Computed values

Formula; Space group; Method; Refractive index (589 nm, 50° from c); Refractive index at 589 nm for light polarized at 19° to a; n (E ∥ b, λ = 589 nm)
Sc₂OSe₂; C2/m; r²SCAN shifted to the HSE06 gap; 2.48; 2.80; 3.06